## O interstitial (O_i) near the interface, o-Hf0.5Zr0.5O2(100) on a-SiO2, 0.2 Å into the orthorhombic Hf0.5Zr0.5O2 from interface 1, bonded to 1 Hf + 2 Zr at charge +1, bonded to 1 Hf + 2 Zr at charge -2
HSE06 results
remark: one site in one model; a metastable level; the defect moves or rebonds away from this site; this method missed its lab check
Fermi energy, from the orthorhombic Hf0.5Zr0.5O2 VBM, at which charge states 0 and -1 are equally stable: 2.76 eV
(0/-1) transition level below the conduction band minimum of orthorhombic Hf0.5Zr0.5O2: 2.81 eV
trap energy ET − EV for the 0/-1 transition, with respect to the a-SiO2 valence band: 3.36 eV
depth of the (0/-1) defect level below the conduction band edge of amorphous SiO2: 4.11 eV
Fermi energy, from the orthorhombic Hf0.5Zr0.5O2 VBM, at which charge states -1 and -2 are equally stable: 1.20 eV
(-1/-2) transition level below the conduction band minimum of orthorhombic Hf0.5Zr0.5O2: 4.37 eV